Calculated properties

crystal & symmetry & theory & remark & result \\
\hline
Cd3Zn2SeTe4 & I-4m2 & MACE-MPA-0 (machine-learned potential) & - & shear modulus (Hill average) 15.17 GPa; Young's modulus (Hill average) 40.45 GPa; elastic constant C11 64.80 GPa; elastic constant C12 19.97 GPa; elastic constant C13 34.76 GPa; elastic constant C33 55.64 GPa \\
trigonal KLiHgF$_{6}$ & P312 & PET-MAD-S 1.6 (machine-learned potential) & - & shear modulus (Hill average) 11.31 GPa; Young's modulus (Hill average) 30.10 GPa; elastic constant C11 48.93 GPa; elastic constant C12 27.11 GPa; elastic constant C13 19.20 GPa; elastic constant C33 40.93 GPa \\
orthorhombic Sn$_{2}$ZnO$_{3}$ & Pmmn & MACE-MPA-0+D3(BJ) (machine-learned potential) & - & shear modulus (Hill average) 15.40 GPa; Young's modulus (Hill average) 40.48 GPa; Poisson's ratio (Hill average) 0.314 \\
Li2MnBr2Cl2 & Pmm2 & MACE-MPA-0 (machine-learned potential) & - & shear modulus (Hill average) 10.91 GPa; Young's modulus (Hill average) 27.98 GPa; Poisson's ratio (Hill average) 0.282; longitudinal speed of sound in a polycrystal 3.391 km/s; transverse speed of sound in a polycrystal 1.869 km/s; elastic Debye temperature 218.9 K \\
tetragonal SrCaZnN$_{2}$ & I4mm & HSE06 & - & shear modulus (Hill average) 40.65 GPa; Young's modulus (Hill average) 103.7 GPa; elastic constant C11 137.7 GPa; elastic constant C12 28.08 GPa; elastic constant C13 44.44 GPa; elastic constant C33 202.4 GPa \\
monoclinic SrHOI & C2/m & PBEsol & - & shear modulus (Hill average) 8.41 GPa; Young's modulus (Hill average) 22.66 GPa; Poisson's ratio (Hill average) 0.348 \\
orthorhombic Li$_{4}$Sr$_{2}$AsPH$_{2}$ & Amm2 & PET-OMAD-S (machine-learned potential) & - & shear modulus (Hill average) 30.92 GPa; Young's modulus (Hill average) 73.50 GPa; highest zone-centre vibration of the computed cell 1001 cm⁻¹; energy of mixing from Li2SrAsH and Li2SrPH in the Cmcm structure 1.394 meV/atom; Poisson's ratio (Hill average) 0.188; longitudinal speed of sound in a polycrystal 5.059 km/s \\
monoclinic Y$_{2}$ScZr$_{3}$N$_{6}$ & C2/m & PET-OMat-S (machine-learned potential) & - & shear modulus (Hill average) 139.1 GPa; Young's modulus (Hill average) 337.8 GPa; Poisson's ratio (Hill average) 0.214; longitudinal speed of sound in a polycrystal 7.801 km/s; transverse speed of sound in a polycrystal 4.703 km/s; elastic Debye temperature 662.3 K \\
monoclinic KZrO$_{3}$ & C2/m & HSE06 & - & shear modulus (Hill average) 45.35 GPa; Young's modulus (Hill average) 119.3 GPa; Poisson's ratio (Hill average) 0.316; longitudinal speed of sound in a polycrystal 6.409 km/s; transverse speed of sound in a polycrystal 3.327 km/s; elastic Debye temperature 455.1 K \\
monoclinic Ta$_{3}$WB$_{4}$ & Cm & MACE-MPA-0 (machine-learned potential) & - & shear modulus (Hill average) 206.0 GPa; Young's modulus (Hill average) 520.1 GPa; highest zone-centre vibration of the computed cell 619.3 cm⁻¹; energy of mixing from WB and TaB in the Cmcm structure -15.93 meV/atom; Poisson's ratio (Hill average) 0.262; longitudinal speed of sound in a polycrystal 6.668 km/s \\
monoclinic Cd$_{4}$ZnSeTe$_{4}$ & Cm & Stillinger-Weber (force field) & - & shear modulus (Hill average) 21.80 GPa; Young's modulus (Hill average) 56.65 GPa; Poisson's ratio (Hill average) 0.299; longitudinal speed of sound in a polycrystal 3.614 km/s; transverse speed of sound in a polycrystal 1.934 km/s; elastic Debye temperature 203.7 K \\
orthorhombic ZrPtGa$_{2}$ & Pnma & MACE-MPA-0 (machine-learned potential) & - & shear modulus (Hill average) 65.42 GPa; Young's modulus (Hill average) 168.9 GPa; Poisson's ratio (Hill average) 0.291; longitudinal speed of sound in a polycrystal 4.614 km/s; transverse speed of sound in a polycrystal 2.505 km/s; elastic Debye temperature 323.9 K \\
monoclinic lutetium pyrogermanate & C2/m & MACE-MPA-0 (machine-learned potential) & - & shear modulus (Hill average) 53.29 GPa; Young's modulus (Hill average) 142.1 GPa; Poisson's ratio (Hill average) 0.333; longitudinal speed of sound in a polycrystal 5.642 km/s; transverse speed of sound in a polycrystal 2.824 km/s; elastic Debye temperature 394.0 K \\
orthorhombic CdSiSbAs & I2$_{1}$2$_{1}$2$_{1}$ & PET-OMat-S+D3(BJ) (machine-learned potential) & - & shear modulus (Hill average) 25.22 GPa; Young's modulus (Hill average) 65.63 GPa; highest zone-centre vibration of the computed cell 362.5 cm⁻¹; Poisson's ratio (Hill average) 0.301; longitudinal speed of sound in a polycrystal 4.119 km/s; transverse speed of sound in a polycrystal 2.197 km/s \\
orthorhombic V$_{5}$MnRu$_{6}$ & Cmmm & PET-OMat-S (machine-learned potential) & not the ground state & shear modulus (Hill average) 88.02 GPa; Young's modulus (Hill average) 234.1 GPa; Poisson's ratio (Hill average) 0.330; longitudinal speed of sound in a polycrystal 6.096 km/s; transverse speed of sound in a polycrystal 3.071 km/s; elastic Debye temperature 429.7 K \\
tetragonal TaNi$_{4}$Al$_{5}$ & P4/mmm & PET-OMat-S (machine-learned potential) & - & shear modulus (Hill average) 75.58 GPa; Young's modulus (Hill average) 195.6 GPa; elastic constant C11 230.0 GPa; elastic constant C12 109.8 GPa; elastic constant C13 137.3 GPa; elastic constant C33 196.7 GPa \\
orthorhombic Cs$_{3}$RbBr$_{4}$F$_{4}$ & Amm2 & SevenNet-l3i5 (machine-learned potential) & - & shear modulus (Hill average) 5.74 GPa; Young's modulus (Hill average) 15.08 GPa; highest zone-centre vibration of the computed cell 298.3 cm⁻¹; energy of mixing from RbBrF and CsBrF in the I4/mmm structure 3.540 meV/atom; Poisson's ratio (Hill average) 0.315; longitudinal speed of sound in a polycrystal 2.359 km/s \\
tetragonal La$_{2}$FeO$_{4}$ & I4/mmm & PET-OMat-S (machine-learned potential) & - & shear modulus (Hill average) 47.18 GPa; Young's modulus (Hill average) 124.7 GPa; highest zone-centre vibration of the computed cell 673.6 cm⁻¹; Poisson's ratio (Hill average) 0.321; longitudinal speed of sound in a polycrystal 5.138 km/s; transverse speed of sound in a polycrystal 2.639 km/s \\
ZrSi2O6 & C2/c & PBEsol & - & shear modulus (Hill average) 53.02 GPa; Young's modulus (Hill average) 133.9 GPa; Poisson's ratio (Hill average) 0.262; longitudinal speed of sound in a polycrystal 6.873 km/s; transverse speed of sound in a polycrystal 3.901 km/s \\
Al2Te3 & R-3 & r2SCAN & - & shear modulus (Hill average) 24.43 GPa; Young's modulus (Hill average) 61.54 GPa; elastic constant C11 92.26 GPa; elastic constant C12 31.73 GPa; elastic constant C13 16.87 GPa; elastic constant C33 74.10 GPa \\
tetragonal TaV$_{2}$Ga & P4/mmm & PET-OMAD-S (machine-learned potential) & - & shear modulus (Hill average) 64.94 GPa; Young's modulus (Hill average) 172.0 GPa; elastic constant C11 225.6 GPa; elastic constant C12 158.3 GPa; elastic constant C13 105.3 GPa; elastic constant C33 277.8 GPa \\
alpha-Ta2C & P-3m1 & MACE-MPA-0 (machine-learned potential) & - & shear modulus (Hill average) 130.2 GPa; Young's modulus (Hill average) 340.5 GPa; elastic constant C11 498.1 GPa; elastic constant C12 178.0 GPa; elastic constant C13 194.9 GPa; elastic constant C33 532.1 GPa \\
Pt3GeBi5 & P31m & PET-OMAD-S (machine-learned potential) & - & shear modulus (Hill average) 21.23 GPa; Young's modulus (Hill average) 57.31 GPa; elastic constant C11 114.9 GPa; elastic constant C12 47.17 GPa; elastic constant C13 44.58 GPa; elastic constant C33 79.68 GPa \\
trigonal Pt$_{5}$S$_{4}$Se$_{6}$ & P3m1 & PET-MAD-S 1.6+D3(BJ) (machine-learned potential) & - & shear modulus (Hill average) 28.94 GPa; Young's modulus (Hill average) 72.38 GPa; elastic constant C11 151.3 GPa; elastic constant C12 49.91 GPa; elastic constant C13 28.42 GPa; elastic constant C33 36.10 GPa \\